At the DFT (PBE) level, InCu3O2 (R-3m) shows an energy of formation of -0.44 eV/atom. At the SevenNet-0 (machine-learned potential) level, LaNi2Si2 (I4/mmm) shows an energy of formation of -0.81 eV/atom.